crystal	system	functional	remark	result
amorphous InGaO_x (In/Ga = 3/1)	O atom (bonded to 3 In and 1 Ga; 2.92 Å from the defect) at an O vacancy (charge 0; the missing O was bonded to 4 In; nearest metals In at 1.7 Å, In at 2.3 Å, In at 2.6 Å, In at 2.7 Å and Ga at 2.9 Å)	HSE06 on r2SCAN geometries	such values missed their lab check; a learned potential made the glass; it may ionize in a larger cell	¹⁷O quadrupolar coupling constant C_Q 2.74 MHz
free-standing (001) slab of polar orthorhombic (Pca21) ZrO2 with 6 cation layers	polar along c, 1×2 in-plane supercell, 2 ion pairs adsorbed (OH⁻ on the positive side, H⁺ on the negative side), 2 substitutional gadolinium on zirconium sites and 1 oxygen vacancy per 53 Å² supercell, dopants in the cation plane nearest the positive polar surface	r2SCAN+rVV10	not checked against measurements; includes a lasting rearrangement of the host; sensitive to the arrangement of H; the k-mesh can miss a band edge; 4f levels left out	ionization energy at the positive polar face 6.54 eV; ionization energy (IE) at the face with negative polarization charge 5.53 eV; electron affinity of the positive polar surface 2.72 eV; χ (P⁻ surface) 1.70 eV; theoretical band gap (counting any surface states) 3.8 eV
Si3H8* → SiH3SiHSiH3* + H* on Ni/Si-terminated NiSi(111) with 8.6 preadsorbed CO per nm²	supercell area of 1.16 nm²	rev-vdW-DF2	this method missed its lab check on clean surfaces' barriers; the surface itself rearranges; the barrier may be too high, as the path starts above the reactants' lowest state; the layer rearranges into a higher form than its reference, and a lower one may exist	activation barrier relative to the adsorbed reactant 1.74 eV
the third transition state in the aqueous cleavage of the Si-Si bond of Si(OH)2-Si on an edge of a ten-atom cage cut from silicon and capped with H, as on a (100) face (a cluster model of silicon) by F⁻ with NH4⁺	3 further explicit waters, etchant at 1 mol/L, its parts already together, associative path; at this point: H transfer	B3LYP-D4/C-PCM	-	internuclear distance of the scissile Si–Si bond to the leaving group 4.124 Å; abs(ν_imag) 963 cm^-1
Ti(N(CH3)2)2Cl adsorbed on Si/Ti-terminated Ti5Si3(0001)	-	rev-vdW-DF2	the program warned about an electronic state	net Bader charge of the adsorbate -0.39 e; ΔΦ (after minus before adsorption) at one adsorbate per 1.44 nm² -0.58 eV; wavenumber of the stiffest harmonic adsorbate mode 3018 cm^-1
amorphous InGaZnO_x (In/Ga/Zn molar ratio 3/2/1)	In atom (bonded to 7 O; to 6 O without the defect; 3.46 Å from the defect) at an O vacancy (charge +2; the missing O was bonded to 1 In, 1 Ga and 1 Zn; nearest metals In at 2.2 Å, Ga at 2.5 Å, Zn at 2.7 Å, Zn at 2.7 Å and In at 3.5 Å)	r²SCAN	such values missed their lab check, which had only other elements; a learned potential made the glass	quadrupole coupling constant C_Q of ¹¹⁵In 136 MHz; quadrupole asymmetry parameter η 0.45
As dangling bond backed by two Ga and one As, near the Al$_{2}$O$_{3}$/As-terminated GaAs(001) interface	1.6 Å into the GaAs from interface 2, the lower As-terminated (001) face of GaAs against Al2O3, total charge 0, reaction: As• + NH3 → As-NH2 + H	RPBE	one path at one site in one model; the released atom ends up bonded, not free; an end point may not be fully relaxed; the bonds that change differ from those named; the path dips below its start; the reactants have a lower arrangement; not checked against measurements	energy of reaction (final minus initial state) -0.60 eV
reactant complex (RC) for Ta(CH3)3Cl2 + CH3C(O)OH → Ta(CH3C(O)O)(CH3)3Cl + HCl (protolysis, gas phase)	total electron spin 0	PW6B95-D3(BJ)//ωB97X-D3(BJ)	not checked against measurements	enthalpy at 298 K with respect to the infinitely separated reactants -37.8 kJ/mol
anatase TiO2 (I41/amd) with Zr/(Zr+Ti) = 3.12% (9.1×10²⁰ cm⁻³)	neutral dopants on a regular lattice, r2SCAN cell of the dopant-free crystal, SOC off	r²SCAN	not checked against measurements	change in VBM energy due to doping, with the host atom cores as reference -0.012 eV; VBM spectral weight 99 %; fraction of the valence band edge state on zirconium 0.1 %; ΔEC on doping (host-core aligned) 0.019 eV; conduction-band-edge spectral weight after doping 97 %; Zr-projected weight of the conduction-band edge 0.6 %
clean (-111) face of ZrO2 in the monoclinic phase	Ti atom (bonded to 4 Cl, and to O of the surface) of intact adsorbed TiCl4, coverage 0.75 × 10¹⁴ cm⁻²	r2SCAN on r2SCAN+rVV10 geometries	-	Bader atomic charge q(Ti) in the electronic ground state 2.10 e
BaF2 (111)	reaction Ba(CH3)2* → Ba vacancy + Ba(CH3)2(g) at a top Ba atom (originally bonded to 7 F), 1.48 nm² supercell	ωB97M-V//r2SCAN+rVV10	not checked against measurements	energy to desorb the etch product 5.73 eV
formation of the [Co(C2H4O7P2)(H2O)3]⁻ anion by H⁺ release from aqueous [Co(C2H5O7P2)(H2O)3]	ligand, in any protonation state: 1-hydroxyethane-1,1-diphosphonate	r2SCAN-D4/SMD//B3LYP-D4 with no outer waters and a literature proton hydration energy	the same calculation in ωB97M-V/SMD missed its lab check; the method's mean absolute error on like measurements is 4.0 log units; a ligand is largely a radical, so the oxidation state is only formal	ionisation constant pKa at 25 °C 2.3